Computed values

At the r²SCAN+rVV10 level, a single Ru adatom on Ru(0001) with Mo in a quarter of its top layer (remark: the added element's arrangement is assumed) shows a shortest interatomic distance to Ru at the top of the lowest hopping barrier of 2.40 Å, a Δz from the clean surface's topmost atom, at the saddle point of the hop with the lowest activation energy of 1.92 Å, a q$_{Bader}$(TS), lowest-barrier hop of 0.00 e and a magnitude of the adatom's Hirshfeld spin moment at the transition state of the lowest-barrier hop of 2.14 Bohr magnetons.